{"compound": "FeGa3O6", "space_group": "R3", "method": "GGA-PBE", "net moment [μB per atom]": 0.50}
{"compound": "NiGa2S4 (nickel thiogallate)", "space_group": "P-3m1", "system": "2D slab, 1 layer thick", "method": "r2SCAN+D3(BJ)", "remark": "not the ground state", "net moment [μB per atom]": 0.29}